DFT results

the reaction Ru(cyclo[C(CHCH3)CHCHCHCH])(EtCp)* → Ru(EtCp)* + cyclo[C(CHCH3)CHCHCHCH]* on Ru(0001) was studied in rev-vdW-DF2, where its dTS(Ru-C), breaking bond equals 2.59 Å, its imaginary frequency of the transition state (magnitude, rigid slab) equals 80 cm-1, its net Bader charge of the adsorbate at the transition state equals -0.41 e and its E_ZPE(TS) − E_ZPE(IS) equals -0.02 eV.